Relaxed structures from a DFT study of these cases, among others:
- the reaction O(surface) + 2 HF(g) → 2 F(surface) + H2O(g) on initially bare rutile GeO2(110), after replacing 0.9 O per nm² by 2 F each
- the reaction O(surface) + F2(g) → 2 F(surface) + 1/2 O2(g) on initially bare rutile GeO2(110), after replacing 0.9 O per nm² by 2 F each
- the reaction O(surface) + 2 HF(g) → 2 F(surface) + H2O(g) on initially bare rutile GeO2(110), after replacing 1.9 O per nm² by 2 F each
- the reaction O(surface) + F2(g) → 2 F(surface) + 1/2 O2(g) on initially bare rutile GeO2(110), after replacing 1.9 O per nm² by 2 F each
- the reaction O(surface) + 2 HF(g) → 2 F(surface) + H2O(g) on initially bare rutile GeO2(110), after replacing 2.8 O per nm² by 2 F each
- the reaction O(surface) + F2(g) → 2 F(surface) + 1/2 O2(g) on initially bare rutile GeO2(110), after replacing 2.8 O per nm² by 2 F each
- the removal of one surface atom as GeF4(g) on initially bare rutile GeO2(110), after replacing 2.8 O per nm² by 2 F each
- the reaction O(surface) + 2 HF(g) → 2 F(surface) + H2O(g) on initially bare rutile GeO2(110), after replacing 3.7 O per nm² by 2 F each

They can include metastable forms and reference structures, such as a clean host or a free molecule. Learned potentials proposed many of the starting structures, and made any amorphous part.

The surface at one coverage (F2Ge48O95), relaxed in r2SCAN+rVV10 with the first 72 atoms held:
145
Lattice="10.6193 0 0 3.3333 10.0826 0 0 0 31" pbc="T T F"
O 6.471 0.84 2
O 8.796 2.521 2
O 11.121 4.201 2
O 2.828 5.881 2
O 5.153 7.562 2
O 7.478 9.242 2
Ge 5.308 0 3.067
Ge 7.633 1.681 3.067
Ge 9.959 3.361 3.067
Ge 12.284 5.041 3.067
Ge 3.99 6.722 3.067
Ge 6.316 8.402 3.067
O 8.778 0.096 3.162
O 4.163 1.584 3.163
O 11.103 1.776 3.162
O 6.489 3.264 3.163
O 2.809 3.457 3.162
O 8.814 4.944 3.163
O 5.135 5.137 3.162
O 11.139 6.625 3.163
O 7.46 6.818 3.162
O 2.846 8.305 3.163
O 9.786 8.498 3.162
O 5.171 9.986 3.163
Ge 10.618 0 3.459
Ge 2.324 1.68 3.459
Ge 4.649 3.361 3.459
Ge 6.975 5.041 3.459
Ge 9.3 6.722 3.459
Ge 11.626 8.402 3.459
O 6.47 0.84 4.44
O 8.796 2.52 4.44
O 11.121 4.2 4.44
O 2.827 5.881 4.44
O 5.153 7.561 4.44
O 7.478 9.242 4.44
O 10.617 0 5.256
O 2.323 1.68 5.256
O 4.649 3.361 5.256
O 6.974 5.041 5.256
O 9.299 6.722 5.256
O 11.625 8.402 5.256
Ge 6.47 0.84 6.282
Ge 8.795 2.52 6.282
Ge 11.121 4.2 6.282
Ge 2.827 5.881 6.282
Ge 5.152 7.561 6.282
Ge 7.478 9.242 6.282
O 8.347 0.692 6.391
O 4.593 0.988 6.39
O 10.672 2.372 6.391
O 6.918 2.668 6.39
O 2.378 4.053 6.391
O 9.244 4.349 6.39
O 4.704 5.733 6.391
O 11.569 6.029 6.39
O 7.029 7.413 6.391
O 3.275 7.71 6.39
O 9.355 9.094 6.391
O 5.601 9.39 6.39
Ge 1.161 0.84 6.512
Ge 3.486 2.52 6.512
Ge 5.811 4.201 6.512
Ge 8.137 5.881 6.512
Ge 10.462 7.562 6.512
Ge 12.788 9.242 6.512
O 10.617 -0.001 7.677
O 2.323 1.68 7.677
O 4.649 3.36 7.677
O 6.974 5.041 7.677
O 9.3 6.721 7.677
O 11.625 8.402 7.677
O 6.466 0.846 8.247
O 11.117 4.206 8.247
O 8.794 2.522 8.25
O 2.852 5.889 8.256
O 5.155 7.558 8.271
O 7.463 9.221 8.256
Ge 7.635 1.674 9.415
Ge 9.963 3.357 9.415
Ge 1.675 5.048 9.396
Ge 8.63 10.074 9.396
O 8.737 0.15 9.534
O 4.196 1.53 9.518
O 11.064 1.831 9.534
O 6.532 3.216 9.543
O 2.769 3.505 9.522
O 8.845 4.888 9.543
O 11.18 6.576 9.518
Ge 4.011 6.743 9.479
O 2.874 8.262 9.547
Ge 6.288 8.388 9.479
O 9.752 8.551 9.522
O 5.202 9.944 9.547
Ge 2.321 1.68 9.647
Ge 4.644 3.353 9.603
Ge 6.974 5.041 9.625
O 5.111 5.178 9.56
Ge 9.308 6.724 9.604
O 7.428 6.852 9.56
Ge 11.625 8.403 9.647
Ge 13.951 10.081 9.652
O 6.468 0.846 10.669
O 8.795 2.521 10.672
O 11.115 4.205 10.669
O 2.811 5.864 10.659
O 5.152 7.562 10.744
O 7.499 9.252 10.659
O 4.637 3.313 11.441
O 9.348 6.717 11.441
O 10.601 0.022 11.491
O 2.316 1.698 11.492
O 6.989 5.02 11.533
O 11.61 8.414 11.492
Ge 6.469 0.847 12.466
Ge 8.795 2.521 12.464
Ge 11.114 4.204 12.466
Ge 2.83 5.867 12.451
Ge 7.49 9.234 12.451
Ge 5.723 4.162 12.704
O 4.666 5.716 12.662
Ge 8.201 5.952 12.704
O 7.058 7.444 12.662
O 3.27 7.621 12.698
O 5.686 9.367 12.698
O 8.295 0.762 12.787
O 4.639 0.94 12.765
O 10.621 2.443 12.787
O 6.95 2.659 12.768
O 2.337 4.095 12.759
O 9.243 4.316 12.768
O 11.601 5.97 12.765
Ge 5.156 7.556 12.766
O 9.327 9.146 12.759
Ge 1.181 0.81 12.859
Ge 3.461 2.499 12.874
Ge 10.49 7.578 12.874
Ge 12.809 9.213 12.859
O 2.308 1.678 13.944
O 4.665 3.361 13.892
F 6.953 5.07 13.9
O 9.293 6.706 13.893
O 11.631 8.415 13.944
O 3.349 10.058 13.918
F 5.199 7.497 14.495

The surface at one coverage (F4Ge48O94), relaxed in r2SCAN+rVV10 with the first 72 atoms held:
146
Lattice="10.6193 0 0 3.3333 10.0826 0 0 0 31" pbc="T T F"
O 6.471 0.84 2
O 8.796 2.521 2
O 11.121 4.201 2
O 2.828 5.881 2
O 5.153 7.562 2
O 7.478 9.242 2
Ge 5.308 0 3.067
Ge 7.633 1.681 3.067
Ge 9.959 3.361 3.067
Ge 12.284 5.041 3.067
Ge 3.99 6.722 3.067
Ge 6.316 8.402 3.067
O 8.778 0.096 3.162
O 4.163 1.584 3.163
O 11.103 1.776 3.162
O 6.489 3.264 3.163
O 2.809 3.457 3.162
O 8.814 4.944 3.163
O 5.135 5.137 3.162
O 11.139 6.625 3.163
O 7.46 6.818 3.162
O 2.846 8.305 3.163
O 9.786 8.498 3.162
O 5.171 9.986 3.163
Ge 10.618 0 3.459
Ge 2.324 1.68 3.459
Ge 4.649 3.361 3.459
Ge 6.975 5.041 3.459
Ge 9.3 6.722 3.459
Ge 11.626 8.402 3.459
O 6.47 0.84 4.44
O 8.796 2.52 4.44
O 11.121 4.2 4.44
O 2.827 5.881 4.44
O 5.153 7.561 4.44
O 7.478 9.242 4.44
O 10.617 0 5.256
O 2.323 1.68 5.256
O 4.649 3.361 5.256
O 6.974 5.041 5.256
O 9.299 6.722 5.256
O 11.625 8.402 5.256
Ge 6.47 0.84 6.282
Ge 8.795 2.52 6.282
Ge 11.121 4.2 6.282
Ge 2.827 5.881 6.282
Ge 5.152 7.561 6.282
Ge 7.478 9.242 6.282
O 8.347 0.692 6.391
O 4.593 0.988 6.39
O 10.672 2.372 6.391
O 6.918 2.668 6.39
O 2.378 4.053 6.391
O 9.244 4.349 6.39
O 4.704 5.733 6.391
O 11.569 6.029 6.39
O 7.029 7.413 6.391
O 3.275 7.71 6.39
O 9.355 9.094 6.391
O 5.601 9.39 6.39
Ge 1.161 0.84 6.512
Ge 3.486 2.52 6.512
Ge 5.811 4.201 6.512
Ge 8.137 5.881 6.512
Ge 10.462 7.562 6.512
Ge 12.788 9.242 6.512
O 10.617 -0.001 7.677
O 2.323 1.68 7.677
O 4.649 3.36 7.677
O 6.974 5.041 7.677
O 9.3 6.721 7.677
O 11.625 8.402 7.677
O 6.47 0.84 8.272
O 8.775 2.506 8.252
O 11.141 4.215 8.252
O 2.827 5.881 8.272
O 5.132 7.547 8.252
O 7.498 9.257 8.252
Ge 9.958 3.361 9.38
Ge 6.315 8.402 9.38
Ge 5.329 0.016 9.479
Ge 7.611 1.664 9.479
O 11.066 1.827 9.503
O 8.85 4.894 9.503
Ge 1.686 5.057 9.479
Ge 3.968 6.705 9.479
O 7.423 6.868 9.503
O 5.207 9.936 9.503
Ge 0.003 0.004 9.605
O 8.743 0.135 9.558
O 4.197 1.545 9.558
Ge 2.317 1.676 9.605
O 6.514 3.219 9.558
Ge 4.648 3.361 9.631
O 2.783 3.502 9.558
Ge 6.979 5.045 9.605
O 5.1 5.176 9.558
O 11.174 6.586 9.558
Ge 9.294 6.717 9.605
O 2.871 8.26 9.558
Ge 11.625 8.402 9.631
O 9.759 8.543 9.558
O 6.47 0.84 10.746
O 8.814 2.534 10.655
O 11.102 4.187 10.655
O 2.827 5.881 10.746
O 5.171 7.575 10.655
O 7.459 9.229 10.654
O 0.034 0.026 11.447
O 2.287 1.654 11.446
O 7.01 5.067 11.447
O 9.263 6.695 11.446
O 4.648 3.361 11.54
O 11.625 8.402 11.54
Ge 8.796 2.521 12.447
Ge 11.12 4.2 12.447
Ge 5.153 7.562 12.447
Ge 7.477 9.242 12.447
O 8.364 0.738 12.682
O 4.576 0.942 12.682
Ge 3.411 2.467 12.705
O 6.968 2.67 12.682
O 2.329 4.051 12.682
Ge 5.886 4.255 12.705
O 4.721 5.779 12.682
O 11.552 5.983 12.682
Ge 10.387 7.508 12.705
O 3.325 7.711 12.682
O 9.305 9.092 12.682
Ge 12.862 9.296 12.705
Ge 6.47 0.84 12.751
O 10.636 2.422 12.76
O 9.28 4.299 12.76
Ge 2.827 5.881 12.751
O 6.993 7.463 12.76
O 5.637 9.341 12.76
Ge 1.16 0.84 12.885
Ge 8.136 5.881 12.885
O 2.345 1.696 13.909
F 4.648 3.361 13.894
O 6.952 5.025 13.909
O 9.322 6.738 13.909
F 11.625 8.402 13.894
O 13.928 10.066 13.909
F 6.47 0.84 14.484
F 2.827 5.881 14.484

The surface at one coverage (F6Ge48O93), relaxed in r2SCAN+rVV10 with the first 72 atoms held:
147
Lattice="10.6193 0 0 3.3333 10.0826 0 0 0 31" pbc="T T F"
O 6.471 0.84 2
O 8.796 2.521 2
O 11.121 4.201 2
O 2.828 5.881 2
O 5.153 7.562 2
O 7.478 9.242 2
Ge 5.308 0 3.067
Ge 7.633 1.681 3.067
Ge 9.959 3.361 3.067
Ge 12.284 5.041 3.067
Ge 3.99 6.722 3.067
Ge 6.316 8.402 3.067
O 8.778 0.096 3.162
O 4.163 1.584 3.163
O 11.103 1.776 3.162
O 6.489 3.264 3.163
O 2.809 3.457 3.162
O 8.814 4.944 3.163
O 5.135 5.137 3.162
O 11.139 6.625 3.163
O 7.46 6.818 3.162
O 2.846 8.305 3.163
O 9.786 8.498 3.162
O 5.171 9.986 3.163
Ge 10.618 0 3.459
Ge 2.324 1.68 3.459
Ge 4.649 3.361 3.459
Ge 6.975 5.041 3.459
Ge 9.3 6.722 3.459
Ge 11.626 8.402 3.459
O 6.47 0.84 4.44
O 8.796 2.52 4.44
O 11.121 4.2 4.44
O 2.827 5.881 4.44
O 5.153 7.561 4.44
O 7.478 9.242 4.44
O 10.617 0 5.256
O 2.323 1.68 5.256
O 4.649 3.361 5.256
O 6.974 5.041 5.256
O 9.299 6.722 5.256
O 11.625 8.402 5.256
Ge 6.47 0.84 6.282
Ge 8.795 2.52 6.282
Ge 11.121 4.2 6.282
Ge 2.827 5.881 6.282
Ge 5.152 7.561 6.282
Ge 7.478 9.242 6.282
O 8.347 0.692 6.391
O 4.593 0.988 6.39
O 10.672 2.372 6.391
O 6.918 2.668 6.39
O 2.378 4.053 6.391
O 9.244 4.349 6.39
O 4.704 5.733 6.391
O 11.569 6.029 6.39
O 7.029 7.413 6.391
O 3.275 7.71 6.39
O 9.355 9.094 6.391
O 5.601 9.39 6.39
Ge 1.161 0.84 6.512
Ge 3.486 2.52 6.512
Ge 5.811 4.201 6.512
Ge 8.137 5.881 6.512
Ge 10.462 7.562 6.512
Ge 12.788 9.242 6.512
O 10.617 -0.001 7.677
O 2.323 1.68 7.677
O 4.649 3.36 7.677
O 6.974 5.041 7.677
O 9.3 6.721 7.677
O 11.625 8.402 7.677
O 6.466 0.845 8.264
O 8.803 2.51 8.267
O 11.117 4.206 8.264
O 2.834 5.871 8.267
O 5.148 7.567 8.264
O 7.485 9.232 8.267
Ge 5.325 0.011 9.464
O 8.742 0.131 9.547
O 4.185 1.534 9.539
Ge 7.617 1.667 9.464
O 11.081 1.821 9.547
O 6.528 3.228 9.539
Ge 9.976 3.372 9.464
O 2.774 3.492 9.547
O 8.835 4.895 9.539
Ge 12.268 5.028 9.464
O 5.112 5.182 9.547
O 11.178 6.588 9.539
Ge 4.007 6.732 9.464
O 7.425 6.853 9.547
O 2.867 8.256 9.539
Ge 6.299 8.389 9.464
O 9.763 8.542 9.547
O 5.21 9.949 9.539
Ge 2.322 1.681 9.619
Ge 4.652 3.355 9.577
Ge 6.973 5.042 9.619
Ge 9.303 6.716 9.577
Ge 11.624 8.403 9.619
Ge 3.335 10.077 9.577
O 6.463 0.849 10.741
O 8.8 2.514 10.655
O 11.114 4.21 10.741
O 2.832 5.875 10.655
O 5.146 7.571 10.741
O 7.482 9.236 10.655
O 4.669 3.332 11.413
O 9.32 6.693 11.413
O 3.351 10.054 11.413
O 2.319 1.686 11.534
O 6.97 5.047 11.534
O 11.62 8.408 11.534
Ge 8.81 2.499 12.438
Ge 2.842 5.86 12.438
Ge 7.493 9.221 12.438
O 8.365 0.721 12.684
Ge 1.119 0.794 12.714
O 4.562 0.919 12.717
O 10.639 2.364 12.684
Ge 3.542 2.545 12.714
O 6.994 2.676 12.716
O 2.397 4.081 12.684
Ge 5.77 4.155 12.714
O 9.213 4.28 12.717
O 4.671 5.724 12.684
Ge 8.193 5.906 12.714
O 11.644 6.037 12.716
O 7.048 7.442 12.684
Ge 10.421 7.516 12.714
O 3.244 7.641 12.717
O 9.322 9.085 12.684
Ge 12.844 9.267 12.714
O 5.676 9.398 12.716
Ge 6.468 0.843 12.775
Ge 11.119 4.204 12.775
Ge 5.15 7.565 12.775
F 2.301 1.71 13.922
O 4.68 3.317 13.856
F 6.952 5.071 13.922
O 9.331 6.678 13.856
F 11.603 8.432 13.922
O 3.362 10.039 13.856
F 6.495 0.805 14.503
F 11.146 4.166 14.503
F 5.177 7.527 14.503

The surface at one coverage (F8Ge48O92), relaxed in r2SCAN+rVV10 with the first 72 atoms held:
148
Lattice="10.6193 0 0 3.3333 10.0826 0 0 0 31" pbc="T T F"
O 6.471 0.84 2
O 8.796 2.521 2
O 11.121 4.201 2
O 2.828 5.881 2
O 5.153 7.562 2
O 7.478 9.242 2
Ge 5.308 0 3.067
Ge 7.633 1.681 3.067
Ge 9.959 3.361 3.067
Ge 12.284 5.041 3.067
Ge 3.99 6.722 3.067
Ge 6.316 8.402 3.067
O 8.778 0.096 3.162
O 4.163 1.584 3.163
O 11.103 1.776 3.162
O 6.489 3.264 3.163
O 2.809 3.457 3.162
O 8.814 4.944 3.163
O 5.135 5.137 3.162
O 11.139 6.625 3.163
O 7.46 6.818 3.162
O 2.846 8.305 3.163
O 9.786 8.498 3.162
O 5.171 9.986 3.163
Ge 10.618 0 3.459
Ge 2.324 1.68 3.459
Ge 4.649 3.361 3.459
Ge 6.975 5.041 3.459
Ge 9.3 6.722 3.459
Ge 11.626 8.402 3.459
O 6.47 0.84 4.44
O 8.796 2.52 4.44
O 11.121 4.2 4.44
O 2.827 5.881 4.44
O 5.153 7.561 4.44
O 7.478 9.242 4.44
O 10.617 0 5.256
O 2.323 1.68 5.256
O 4.649 3.361 5.256
O 6.974 5.041 5.256
O 9.299 6.722 5.256
O 11.625 8.402 5.256
Ge 6.47 0.84 6.282
Ge 8.795 2.52 6.282
Ge 11.121 4.2 6.282
Ge 2.827 5.881 6.282
Ge 5.152 7.561 6.282
Ge 7.478 9.242 6.282
O 8.347 0.692 6.391
O 4.593 0.988 6.39
O 10.672 2.372 6.391
O 6.918 2.668 6.39
O 2.378 4.053 6.391
O 9.244 4.349 6.39
O 4.704 5.733 6.391
O 11.569 6.029 6.39
O 7.029 7.413 6.391
O 3.275 7.71 6.39
O 9.355 9.094 6.391
O 5.601 9.39 6.39
Ge 1.161 0.84 6.512
Ge 3.486 2.52 6.512
Ge 5.811 4.201 6.512
Ge 8.137 5.881 6.512
Ge 10.462 7.562 6.512
Ge 12.788 9.242 6.512
O 10.617 -0.001 7.677
O 2.323 1.68 7.677
O 4.649 3.36 7.677
O 6.974 5.041 7.677
O 9.3 6.721 7.677
O 11.625 8.402 7.677
O 6.47 0.84 8.255
O 8.816 2.536 8.282
O 11.1 4.186 8.282
O 2.827 5.881 8.255
O 5.173 7.577 8.282
O 7.457 9.227 8.282
Ge 7.654 1.696 9.446
Ge 12.262 5.025 9.446
Ge 4.011 6.737 9.446
Ge 8.619 10.066 9.446
O 8.751 0.141 9.523
O 4.189 1.538 9.523
O 6.523 3.225 9.523
O 2.774 3.496 9.523
O 5.108 5.183 9.523
O 11.165 6.58 9.523
O 2.88 8.266 9.523
O 9.75 8.537 9.523
Ge 2.329 1.685 9.594
O 11.079 1.809 9.584
Ge 4.648 3.361 9.567
Ge 9.958 3.361 9.551
O 8.837 4.912 9.584
Ge 6.967 5.036 9.594
Ge 9.306 6.726 9.594
O 7.436 6.85 9.584
Ge 6.315 8.402 9.551
Ge 11.625 8.402 9.567
O 5.194 9.953 9.584
Ge 13.944 10.078 9.594
O 6.47 0.84 10.641
O 2.827 5.881 10.641
O 8.781 2.51 10.746
O 11.135 4.211 10.746
O 5.138 7.551 10.746
O 7.492 9.252 10.746
O 4.648 3.361 11.402
O 11.624 8.402 11.402
O 2.368 1.713 11.494
O 6.929 5.009 11.494
O 9.344 6.754 11.494
O 13.905 10.05 11.494
Ge 6.47 0.84 12.43
Ge 2.827 5.881 12.43
Ge 1.16 0.84 12.585
O 10.687 2.352 12.638
O 9.229 4.369 12.638
Ge 8.136 5.881 12.585
O 7.044 7.394 12.638
O 5.586 9.41 12.638
O 8.301 0.686 12.675
O 4.639 0.994 12.675
Ge 8.792 2.518 12.732
Ge 3.556 2.572 12.714
O 6.898 2.627 12.675
O 2.399 4.095 12.675
Ge 5.74 4.15 12.714
Ge 11.124 4.203 12.732
O 4.658 5.727 12.675
O 11.615 6.036 12.675
Ge 5.149 7.559 12.732
Ge 10.533 7.613 12.714
O 3.255 7.668 12.675
O 9.375 9.136 12.675
Ge 7.481 9.245 12.732
Ge 12.717 9.191 12.714
F 0.015 0.012 13.875
F 2.306 1.668 13.875
O 4.648 3.361 13.881
F 6.991 5.054 13.875
F 9.282 6.709 13.875
O 11.625 8.402 13.881
F 8.785 2.513 14.459
F 11.131 4.208 14.459
F 5.142 7.554 14.459
F 7.488 9.25 14.459

The surface at one coverage (F12Ge48O90), relaxed in r2SCAN+rVV10 with the first 72 atoms held:
150
Lattice="10.6193 0 0 3.3333 10.0826 0 0 0 31" pbc="T T F"
O 6.471 0.84 2
O 8.796 2.521 2
O 11.121 4.201 2
O 2.828 5.881 2
O 5.153 7.562 2
O 7.478 9.242 2
Ge 5.308 0 3.067
Ge 7.633 1.681 3.067
Ge 9.959 3.361 3.067
Ge 12.284 5.041 3.067
Ge 3.99 6.722 3.067
Ge 6.316 8.402 3.067
O 8.778 0.096 3.162
O 4.163 1.584 3.163
O 11.103 1.776 3.162
O 6.489 3.264 3.163
O 2.809 3.457 3.162
O 8.814 4.944 3.163
O 5.135 5.137 3.162
O 11.139 6.625 3.163
O 7.46 6.818 3.162
O 2.846 8.305 3.163
O 9.786 8.498 3.162
O 5.171 9.986 3.163
Ge 10.618 0 3.459
Ge 2.324 1.68 3.459
Ge 4.649 3.361 3.459
Ge 6.975 5.041 3.459
Ge 9.3 6.722 3.459
Ge 11.626 8.402 3.459
O 6.47 0.84 4.44
O 8.796 2.52 4.44
O 11.121 4.2 4.44
O 2.827 5.881 4.44
O 5.153 7.561 4.44
O 7.478 9.242 4.44
O 10.617 0 5.256
O 2.323 1.68 5.256
O 4.649 3.361 5.256
O 6.974 5.041 5.256
O 9.299 6.722 5.256
O 11.625 8.402 5.256
Ge 6.47 0.84 6.282
Ge 8.795 2.52 6.282
Ge 11.121 4.2 6.282
Ge 2.827 5.881 6.282
Ge 5.152 7.561 6.282
Ge 7.478 9.242 6.282
O 8.347 0.692 6.391
O 4.593 0.988 6.39
O 10.672 2.372 6.391
O 6.918 2.668 6.39
O 2.378 4.053 6.391
O 9.244 4.349 6.39
O 4.704 5.733 6.391
O 11.569 6.029 6.39
O 7.029 7.413 6.391
O 3.275 7.71 6.39
O 9.355 9.094 6.391
O 5.601 9.39 6.39
Ge 1.161 0.84 6.512
Ge 3.486 2.52 6.512
Ge 5.811 4.201 6.512
Ge 8.137 5.881 6.512
Ge 10.462 7.562 6.512
Ge 12.788 9.242 6.512
O 10.617 -0.001 7.677
O 2.323 1.68 7.677
O 4.649 3.36 7.677
O 6.974 5.041 7.677
O 9.3 6.721 7.677
O 11.625 8.402 7.677
O 6.47 0.84 8.293
O 8.795 2.521 8.293
O 11.12 4.201 8.293
O 2.826 5.882 8.293
O 5.152 7.562 8.293
O 7.477 9.243 8.293
Ge 5.307 0 9.519
O 8.752 0.131 9.543
O 4.188 1.548 9.544
Ge 7.633 1.68 9.519
O 11.077 1.812 9.543
O 6.514 3.229 9.544
Ge 9.958 3.36 9.519
O 2.784 3.492 9.544
O 8.839 4.909 9.544
Ge 12.284 5.041 9.519
O 5.109 5.173 9.543
O 11.164 6.59 9.544
Ge 3.99 6.721 9.519
O 7.434 6.853 9.543
O 2.87 8.27 9.544
Ge 6.315 8.402 9.519
O 9.76 8.533 9.543
O 5.196 9.95 9.544
Ge 10.617 0 9.56
Ge 2.323 1.68 9.56
Ge 4.649 3.36 9.56
Ge 6.974 5.041 9.56
Ge 9.299 6.721 9.56
Ge 11.625 8.402 9.56
O 6.47 0.84 10.749
O 8.795 2.52 10.749
O 11.121 4.201 10.749
O 2.827 5.881 10.749
O 5.152 7.562 10.749
O 7.478 9.242 10.749
O 10.617 0 11.44
O 2.323 1.68 11.44
O 4.648 3.361 11.44
O 6.974 5.041 11.44
O 9.299 6.721 11.44
O 11.624 8.402 11.44
O 8.367 0.664 12.631
Ge 1.16 0.84 12.586
O 4.573 1.016 12.631
O 10.692 2.345 12.631
Ge 3.485 2.52 12.586
O 6.898 2.697 12.631
O 2.399 4.025 12.631
Ge 5.811 4.201 12.586
O 9.224 4.377 12.631
O 4.724 5.705 12.631
Ge 8.136 5.881 12.586
O 11.549 6.058 12.631
O 7.049 7.386 12.631
Ge 10.462 7.562 12.586
O 3.255 7.738 12.631
O 9.375 9.066 12.631
Ge 12.787 9.242 12.586
O 5.581 9.418 12.631
Ge 6.47 0.84 12.713
Ge 8.795 2.521 12.713
Ge 11.121 4.201 12.713
Ge 2.827 5.881 12.713
Ge 5.152 7.562 12.713
Ge 7.478 9.242 12.713
F 10.617 0 13.852
F 2.323 1.68 13.852
F 4.649 3.361 13.852
F 6.974 5.041 13.852
F 9.3 6.722 13.852
F 11.625 8.402 13.852
F 6.47 0.84 14.434
F 8.795 2.52 14.434
F 11.121 4.2 14.434
F 2.827 5.881 14.434
F 5.152 7.561 14.434
F 7.478 9.242 14.434

The surface at one coverage (F18Ge48O87), relaxed in r2SCAN+rVV10 with the first 72 atoms held:
153
Lattice="10.6193 0 0 3.3333 10.0826 0 0 0 31" pbc="T T F"
O 6.471 0.84 2
O 8.796 2.521 2
O 11.121 4.201 2
O 2.828 5.881 2
O 5.153 7.562 2
O 7.478 9.242 2
Ge 5.308 0 3.067
Ge 7.633 1.681 3.067
Ge 9.959 3.361 3.067
Ge 12.284 5.041 3.067
Ge 3.99 6.722 3.067
Ge 6.316 8.402 3.067
O 8.778 0.096 3.162
O 4.163 1.584 3.163
O 11.103 1.776 3.162
O 6.489 3.264 3.163
O 2.809 3.457 3.162
O 8.814 4.944 3.163
O 5.135 5.137 3.162
O 11.139 6.625 3.163
O 7.46 6.818 3.162
O 2.846 8.305 3.163
O 9.786 8.498 3.162
O 5.171 9.986 3.163
Ge 10.618 0 3.459
Ge 2.324 1.68 3.459
Ge 4.649 3.361 3.459
Ge 6.975 5.041 3.459
Ge 9.3 6.722 3.459
Ge 11.626 8.402 3.459
O 6.47 0.84 4.44
O 8.796 2.52 4.44
O 11.121 4.2 4.44
O 2.827 5.881 4.44
O 5.153 7.561 4.44
O 7.478 9.242 4.44
O 10.617 0 5.256
O 2.323 1.68 5.256
O 4.649 3.361 5.256
O 6.974 5.041 5.256
O 9.299 6.722 5.256
O 11.625 8.402 5.256
Ge 6.47 0.84 6.282
Ge 8.795 2.52 6.282
Ge 11.121 4.2 6.282
Ge 2.827 5.881 6.282
Ge 5.152 7.561 6.282
Ge 7.478 9.242 6.282
O 8.347 0.692 6.391
O 4.593 0.988 6.39
O 10.672 2.372 6.391
O 6.918 2.668 6.39
O 2.378 4.053 6.391
O 9.244 4.349 6.39
O 4.704 5.733 6.391
O 11.569 6.029 6.39
O 7.029 7.413 6.391
O 3.275 7.71 6.39
O 9.355 9.094 6.391
O 5.601 9.39 6.39
Ge 1.161 0.84 6.512
Ge 3.486 2.52 6.512
Ge 5.811 4.201 6.512
Ge 8.137 5.881 6.512
Ge 10.462 7.562 6.512
Ge 12.788 9.242 6.512
O 10.617 -0.001 7.677
O 2.323 1.68 7.677
O 4.649 3.36 7.677
O 6.974 5.041 7.677
O 9.3 6.721 7.677
O 11.625 8.402 7.677
O 6.472 0.839 8.289
O 8.795 2.518 8.288
O 11.121 4.202 8.282
O 2.826 5.885 8.289
O 5.149 7.563 8.289
O 7.477 9.243 8.283
Ge 5.305 0.001 9.509
Ge 7.625 1.688 9.51
O 11.062 1.802 9.544
O 6.513 3.231 9.536
Ge 9.958 3.364 9.505
O 2.778 3.486 9.549
Ge 1.666 5.039 9.509
O 5.11 5.172 9.536
O 11.177 6.599 9.549
Ge 3.995 6.713 9.513
O 7.442 6.859 9.55
Ge 6.317 8.401 9.508
Ge 11.628 8.405 9.54
O 9.772 8.543 9.547
O 5.181 9.941 9.545
Ge 13.945 10.079 9.541
O 8.755 0.127 9.575
O 4.181 1.545 9.552
Ge 2.311 1.672 9.595
Ge 4.646 3.359 9.567
O 8.846 4.915 9.55
Ge 6.978 5.045 9.566
Ge 9.309 6.729 9.603
O 2.866 8.275 9.577
O 6.471 0.846 10.735
O 8.788 2.524 10.732
O 11.125 4.196 10.723
O 2.835 5.878 10.735
O 5.152 7.554 10.735
O 7.475 9.246 10.724
F 0.01 0.011 11.43
O 4.646 3.36 11.437
O 6.981 5.048 11.436
F 11.61 8.395 11.429
O 2.272 1.65 11.473
O 9.338 6.751 11.485
F 3.301 7.674 12.537
F 8.332 0.74 12.552
O 4.558 1.017 12.612
O 10.656 2.346 12.587
Ge 3.465 2.507 12.568
O 6.888 2.692 12.583
O 2.394 4.013 12.606
Ge 5.822 4.21 12.601
O 9.242 4.389 12.591
O 4.722 5.7 12.59
Ge 8.144 5.889 12.6
O 11.58 6.052 12.575
O 7.059 7.397 12.598
O 9.377 9.098 12.57
O 5.573 9.392 12.576
Ge 1.11 0.804 12.737
Ge 6.42 0.858 12.68
Ge 8.789 2.578 12.664
Ge 11.123 4.201 12.679
Ge 2.831 5.83 12.682
Ge 5.199 7.543 12.675
Ge 10.508 7.597 12.728
Ge 7.476 9.244 12.68
F 4.631 3.357 13.838
F 2.377 1.723 13.874
O 6.984 5.034 13.879
F 9.249 6.696 13.887
F 0.204 0.151 14.014
F 11.417 8.256 14.001
F 6.533 0.843 14.387
F 8.723 2.546 14.389
F 11.127 4.198 14.4
F 2.861 5.925 14.391
F 5.101 7.547 14.385
F 7.481 9.235 14.402
Ge 7.184 4.76 15.649
F 6.439 3.296 15.992
F 8.821 4.859 16.002
F 6.378 6 16.444
